DFT results

| compound | symmetry | theory | remark | formation energy per atom [eV atom⁻¹] |
|---|---|---|---|---|
| OsPt4 | R-3m | LDA | doubtful: it includes the strain energy of another functional's geometry | 0.04 |
| CuMgZnGaS4 | I-4 | GGA-PBEsol | - | -0.85 |